Calculated properties

Compound; System; Method; Remark; Vertical level above valence band of 4H-SiC (charge 0 to -1) [eV]; Relaxation energy after the vertical transition (charge 0 to -1) [eV]; Vertical level above valence band of 4H-SiC (charge -1 to 0) [eV]; Relaxation energy after the vertical transition (charge -1 to 0) [eV]; Mass-weighted displacement ΔQ between the charge states (0/-1) [amu^½ Å]
N_O near the interface of SiO₂ with the polar (0001) and (000-1) faces of 4H-SiC; depth 0.9 Å in a-SiO₂ from interface 1, on Si-face 4H-SiC (0001), site with 2 Si bonds; HSE06; "one site in one model; this method missed its lab check"; 1.89; 0.79; 0.39; 0.72; 1.5